Simulation summary

Calculations on Cd incorporated on the In sublattice in Sc2InN3 (Pmmm) (1 out of 4) with HSE06 (remark: doubtful: it includes the strain energy of another functional's geometry) yield a substitution energy of 2.11 eV.
With HSE06, we obtain for MnFeCo4Ni4 (Pmm2) (remark: doubtful: it relaxed to a cell whose proportions differ from the given one's by over 8%) a computed energy band gap of 0.00 eV.